Computed values

| crystal | case | functional | remark | highest harmonic wavenumber of H [cm-1] | Bader charge of H [e] |
|---|---|---|---|---|---|
| V_O + 1H defect complex in low-density a-InGaZnO4, ρ = 5.24 g cm⁻³ | q = -1, H–Ga = 1.63 Å, H–Zn = 1.84 Å, nearest O at 2.48 Å from H | r2SCAN | a learned potential made the glass; this method's wavenumbers just missed their lab check | 1619 | -0.47 |